Calculated properties

a shorted capacitor of polar (Pca21) Hf0.5Zr0.5O2 (111) between Pt(111) electrodes, 6 cation planes thick, ordered alloy, fcc Pt strained to fit the film, abrupt single-domain model, polarization counted from cubic fluorite, polarized from bottom to top, with one O vacancy just above cation plane 5 from the bottom (by its place in the cubic fluorite), on a site that is fourfold in the bulk, one per 45 Å², neutral cell, planes counted from the interface that the polarization points away from by r2SCAN+rVV10 (remark: not checked against measurements; an electrode reconstructed) => electronic density of states D(EF) in cation layer 1 0.033 per eV per cation, electronic density of states D(EF) in cation layer 2 0.0021 per eV per cation, electronic density of states D(EF) in cation layer 3 0.00014 per eV per cation, electronic density of states D(EF) in cation layer 4 0.00039 per eV per cation, electronic density of states D(EF) in cation layer 5 0.0052 per eV per cation, electronic density of states D(EF) in cation layer 6 0.065 per eV per cation
shorted metal-ferroelectric-metal structure of Pca2_1 Hf0.5Zr0.5O2(001) with Mo(110) as top and bottom electrodes, 8 cation planes thick, ordered alloy, bcc Mo strained to fit the film, abrupt single-domain model, polarization counted from cubic fluorite, polarized from bottom to top, with one added O atom between cation planes 7 and 8 from the bottom, one per 79 Å², neutral cell, planes counted from the interface that the polarization points away from by r2SCAN+rVV10 (remark: not checked against measurements; the defect may be spread over several sites) => electronic density of states D(EF) in cation layer 1 0.093 per eV per cation, electronic density of states D(EF) in cation layer 2 0.0049 per eV per cation, electronic density of states D(EF) in cation layer 3 0.00027 per eV per cation, electronic density of states D(EF) in cation layer 4 2.3e-05 per eV per cation, electronic density of states D(EF) in cation layer 5 5e-05 per eV per cation, electronic density of states D(EF) in cation layer 6 0.00067 per eV per cation
hexagonal wurtzite Al0.67Sc0.33N(0001) slab between the Ti-terminated (111) surfaces of two TiN electrodes shorted together, 8 cation planes thick, ordered alloy with zigzag chains of the rarer cation, rock-salt TiN strained to fit the film, abrupt single-domain model, with Hf in place of all the outermost cations at its top interface, polarized toward the top interface, planes counted from the interface that the polarization points away from by r2SCAN+rVV10 (remark: not checked against measurements; the electrode is strained by up to 5.6%) => electronic density of states D(EF) in cation layer 1 0.057 per eV per cation, electronic density of states D(EF) in cation layer 2 0.0075 per eV per cation, electronic density of states D(EF) in cation layer 3 0.00086 per eV per cation, electronic density of states D(EF) in cation layer 4 0.00024 per eV per cation, electronic density of states D(EF) in cation layer 5 0.00047 per eV per cation, electronic density of states D(EF) in cation layer 6 0.0052 per eV per cation
shorted metal-ferroelectric-metal structure of Pca2_1 Hf0.5Zr0.5O2(001) with Ru(0001) as top and bottom electrodes, 8 cation planes thick, ordered alloy, hcp Ru strained to fit the film, abrupt single-domain model, polarization counted from cubic fluorite, polarized from bottom to top, with one O moved from the film's outermost layer into the electrode at the top interface, one per 79 Å², neutral cell, planes counted from the interface that the polarization points away from by r2SCAN+rVV10 (remark: not checked against measurements; the electrode is strained by up to 5.9%) => electronic density of states D(EF) in cation layer 1 0.059 per eV per cation, electronic density of states D(EF) in cation layer 2 0.0033 per eV per cation, electronic density of states D(EF) in cation layer 3 0.00021 per eV per cation, electronic density of states D(EF) in cation layer 4 1.9e-05 per eV per cation, electronic density of states D(EF) in cation layer 5 4.9e-05 per eV per cation, electronic density of states D(EF) in cation layer 6 0.00060 per eV per cation
shorted metal-ferroelectric-metal structure of Pca2_1 Hf0.5Zr0.5O2(001) with W(110) as top and bottom electrodes, 8 cation planes thick, ordered alloy, bcc W strained to fit the film, abrupt single-domain model, polarization counted from cubic fluorite, polarized from bottom to top, with one added H atom between cation planes 7 and 8 from the bottom, one per 79 Å², neutral cell, planes counted from the interface that the polarization points away from by r2SCAN+rVV10 (remark: not checked against measurements) => electronic density of states D(EF) in cation layer 1 0.10 per eV per cation, electronic density of states D(EF) in cation layer 2 0.0057 per eV per cation, electronic density of states D(EF) in cation layer 3 0.00031 per eV per cation, electronic density of states D(EF) in cation layer 4 2.5e-05 per eV per cation, electronic density of states D(EF) in cation layer 5 5.3e-05 per eV per cation, electronic density of states D(EF) in cation layer 6 0.00061 per eV per cation
T-phase (P4mm) PbTiO3 (001) layer between two grounded Au (001) contacts, 17 cation planes thick, ending in TiO2, fcc Au strained to fit the film, abrupt single-domain model, planes counted from the interface that the polarization points away from by r2SCAN+rVV10 (remark: not checked against measurements; the electrode is strained by up to 5.7%) => electronic density of states D(EF) in cation layer 1 0.012 per eV per cation, electronic density of states D(EF) in cation layer 2 0.0036 per eV per cation, electronic density of states D(EF) in cation layer 3 0.00057 per eV per cation, electronic density of states D(EF) in cation layer 4 0.00019 per eV per cation, electronic density of states D(EF) in cation layer 5 3.4e-05 per eV per cation, electronic density of states D(EF) in cation layer 6 1.4e-05 per eV per cation
a shorted capacitor of monoclinic (P21/c) HfO2 (001) between Ta-ended TaN(111) electrodes, 8 cation planes thick, clamped to the polar phase's lattice, twofold axis a along the polar phase's long axis, rock-salt TaN strained to fit the film, abrupt single-domain model, planes counted from an interface, mean of both sides by r2SCAN+rVV10 (remark: not checked against measurements) => electronic density of states D(EF) in cation layer 1 0.16 per eV per cation, electronic density of states D(EF) in cation layer 2 0.00685 per eV per cation, electronic density of states D(EF) in cation layer 3 0.00064 per eV per cation, electronic density of states D(EF) in cation layer 4 6.25e-05 per eV per cation
Al(111)/w-Al0.67Sc0.33N(0001)/Al(111) capacitor in short circuit, 8 cation planes thick, ordered alloy with zigzag chains of the rarer cation, fcc Al strained to fit the film, abrupt single-domain model, polarized from bottom to top, with one N vacancy in the layer of cation plane 2 from the bottom, one per 55 Å², neutral cell, planes counted from the interface that the polarization points away from by r2SCAN+rVV10 (remark: not checked against measurements; an electrode reconstructed) => electronic density of states D(EF) in cation layer 1 0.055 per eV per cation, electronic density of states D(EF) in cation layer 2 0.0077 per eV per cation, electronic density of states D(EF) in cation layer 3 0.0013 per eV per cation, electronic density of states D(EF) in cation layer 4 0.00023 per eV per cation, electronic density of states D(EF) in cation layer 5 0.00017 per eV per cation, electronic density of states D(EF) in cation layer 6 0.00075 per eV per cation
a shorted capacitor of wurtzite AlN (0001) between MoSi2(110) electrodes, 8 cation planes thick, tetragonal MoSi2 strained to fit the film, abrupt single-domain model, polarized from bottom to top, with one N vacancy in the outermost layer at the bottom interface, one per 75 Å², neutral cell, planes counted from the interface that the polarization points away from by r2SCAN+rVV10 (remark: not checked against measurements; an electrode reconstructed) => electronic density of states D(EF) in cation layer 1 0.0058 per eV per cation, electronic density of states D(EF) in cation layer 2 0.00035 per eV per cation, electronic density of states D(EF) in cation layer 3 3.5e-05 per eV per cation, electronic density of states D(EF) in cation layer 4 1.1e-05 per eV per cation, electronic density of states D(EF) in cation layer 5 4.6e-05 per eV per cation, electronic density of states D(EF) in cation layer 6 0.00061 per eV per cation
a shorted capacitor of polar (Pca21) Hf0.5Zr0.5O2 (001) between Ta-ended TaN(111) electrodes, 8 cation planes thick, ordered alloy, rock-salt TaN strained to fit the film, abrupt single-domain model, polarization counted from cubic fluorite, with 1 O removed for each outermost cation at its top interface, polarized toward the top interface, planes counted from the interface that the polarization points away from by r2SCAN+rVV10 (remark: not checked against measurements; an electrode reconstructed) => electronic density of states D(EF) in cation layer 1 0.31 per eV per cation, electronic density of states D(EF) in cation layer 2 0.016 per eV per cation, electronic density of states D(EF) in cation layer 3 0.0018 per eV per cation, electronic density of states D(EF) in cation layer 4 0.00026 per eV per cation, electronic density of states D(EF) in cation layer 5 0.00054 per eV per cation, electronic density of states D(EF) in cation layer 6 0.0066 per eV per cation
(100)-oriented t-Hf0.5Zr0.5O2 (P42/nmc) between two nickel (001) electrodes shorted together, 8 cation planes thick, ordered alloy, clamped to the polar phase's lattice, pseudocubic indices, fourfold axis in the plane along the polar phase's long axis, fcc Ni strained to fit the film, abrupt single-domain model, planes counted from an interface, mean of both sides by r2SCAN+rVV10 (remark: not checked against measurements) => electronic density of states D(EF) in cation layer 1 0.078 per eV per cation, electronic density of states D(EF) in cation layer 2 0.0057 per eV per cation, electronic density of states D(EF) in cation layer 3 0.00060 per eV per cation, electronic density of states D(EF) in cation layer 4 7.8e-05 per eV per cation
MFM capacitor at 0 V (ferroelectric: Pca21 Hf0.5Zr0.5O2 (111), both electrodes: Rh (111)), 6 cation planes thick, ordered alloy, fcc Rh strained to fit the film, abrupt single-domain model, polarization counted from cubic fluorite, with 1/2 O added and 1/2 H added for each outermost cation at its top interface, polarized away from the top interface, planes counted from the interface that the polarization points away from by r2SCAN+rVV10 (remark: not checked against measurements) => electronic density of states D(EF) in cation layer 1 0.018 per eV per cation, electronic density of states D(EF) in cation layer 2 0.00095 per eV per cation, electronic density of states D(EF) in cation layer 3 5.8e-05 per eV per cation, electronic density of states D(EF) in cation layer 4 0.00019 per eV per cation, electronic density of states D(EF) in cation layer 5 0.0041 per eV per cation, electronic density of states D(EF) in cation layer 6 0.071 per eV per cation
shorted metal-ferroelectric-metal structure of Pca2_1 HfO2(001) with Mo(110) as top and bottom electrodes, 8 cation planes thick, bcc Mo strained to fit the film, abrupt single-domain model, polarization counted from cubic fluorite, with 1/2 O removed for each outermost cation at its top interface, polarized away from the top interface, planes counted from the interface that the polarization points away from by r2SCAN+rVV10 (remark: not checked against measurements) => electronic density of states D(EF) in cation layer 1 0.18 per eV per cation, electronic density of states D(EF) in cation layer 2 0.0094 per eV per cation, electronic density of states D(EF) in cation layer 3 0.00054 per eV per cation, electronic density of states D(EF) in cation layer 4 3.7e-05 per eV per cation, electronic density of states D(EF) in cation layer 5 4.8e-05 per eV per cation, electronic density of states D(EF) in cation layer 6 0.00066 per eV per cation
Rh(111)/w-Ga0.67Sc0.33N(0001)/Rh(111) capacitor in short circuit, 8 cation planes thick, ordered alloy with zigzag chains of the rarer cation, fcc Rh strained to fit the film, abrupt single-domain model, planes counted from the interface that the polarization points away from by r2SCAN+rVV10 (remark: not checked against measurements) => electronic density of states D(EF) in cation layer 1 0.057 per eV per cation, electronic density of states D(EF) in cation layer 2 0.0051 per eV per cation, electronic density of states D(EF) in cation layer 3 0.00074 per eV per cation, electronic density of states D(EF) in cation layer 4 0.00015 per eV per cation, electronic density of states D(EF) in cation layer 5 0.00038 per eV per cation, electronic density of states D(EF) in cation layer 6 0.0023 per eV per cation
MFM capacitor at 0 V (ferroelectric: Pca21 HfO2 (111), both electrodes: V (111)), 6 cation planes thick, bcc V strained to fit the film, abrupt single-domain model, polarization counted from cubic fluorite, planes counted from the interface that the polarization points away from by r2SCAN+rVV10 (remark: not checked against measurements; an electrode reconstructed) => electronic density of states D(EF) in cation layer 1 0.11 per eV per cation, electronic density of states D(EF) in cation layer 2 0.0051 per eV per cation, electronic density of states D(EF) in cation layer 3 0.00030 per eV per cation, electronic density of states D(EF) in cation layer 4 0.00034 per eV per cation, electronic density of states D(EF) in cation layer 5 0.0072 per eV per cation, electronic density of states D(EF) in cation layer 6 0.13 per eV per cation